First-principles data

Within HISS + one-dimensional multiphonon theory with HSE06 coupling, N on C's site next to O on C's site in 4H-SiC (P63mc) (on the hexagonal site of C and the quasi-cubic site of C, net spin 1 μB at charge 0 and 0 μB at charge -1, in a metastable form at charge 0) (remark: one charge is never the lowest (negative U); it has rearranged away from the named sites; one vibration describes it poorly; such values missed their lab check badly, and real capture can be far faster) is found to have a direct nonradiative multiphonon electron capture cross section at T = 300 K, initial charge state 0 of 1e-16 cm². A native O interstitial in ferroelectric orthorhombic HfO2 (spin state with total moment 0 μB for defect charge +2 and 1 μB for defect charge +1, metastable form of the defect at charge +2) was studied in HISS + one-dimensional multiphonon theory with HSE06 coupling (remark: a lower electronic state was found; one charge is never the lowest (negative U); one vibration describes it poorly; from an extrapolated curve; other routes probably dominate; such values missed their lab check badly, and real capture can be far faster), where its direct nonradiative multiphonon electron capture cross section at T = 300 K, initial charge state +2 equals 1.3e-14 cm².